First-principles data

RhPtPd4 (001) (C2/m), 8.4 Å film
functional: r2SCAN meta-GGA
surface formation energy: 1.8 J m⁻²